Task: estimate the rev-vdW-DF2//r2SCAN+rVV10 result for the etch reaction SnF4(s) + 4 Htfac(g) → Sn(tfac)4(g) + 4 HF(g) (tfac = trifluoroacetylacetonate) of bulk SnF4 [I4/mmm] (remark: only r2SCAN+rVV10 has a lab check's verdict).
Answer: overall reaction energy per atom removed 1.71 eV

Q: What does r2SCAN+rVV10 give for the etch reaction LaCl3(s) + 2 Hdmae(g) → LaCl(dmae)2(g) + 2 HCl(g) (dmae = 2-dimethylaminoethoxide) of LaCl₃ bulk phase [P63/m]?
A: The overall reaction energy per atom removed is 3.38 eV.